1. V$_2$MoTiN$_4$ [P$\bar{6}$m2]: r2SCAN meta-GGA mean atomic volume 9.2 A^3/atom
2. Hf$_3$Sn$_5$C$_4$S$_2$O$_2$ [Pm]: SCAN+rVV10 DOS within ~0.4 eV of E$_F$ 0.164 states/eV per atom